DFT results

carborundum (F-43m), Ni_Si at the C-core Lomer edge dislocation, Burgers vector 1/2⟨110⟩, line along ⟨110⟩, glide plane (001), core structure: 5/7 ring, one defect per 12.3 Å of line; r²SCAN (remark: the crystal between the cell's cores is strongly sheared); shortest bond length of Ni at the dislocation core in the -1 charge state: 2.04 Å; Loewdin partial charge of the nickel atom at the dislocation core, for overall defect charge -1: 1.10 e; Hirshfeld μ(Ni), core site, charge state -1: 1.65 Bohr magnetons; distance of the lowest-energy site from the dislocation core centre, charge state -1: 3.1 Å; excess Voronoi volume, in the undecorated dislocation core, of the lowest-energy site for defect charge -1: 19.8 %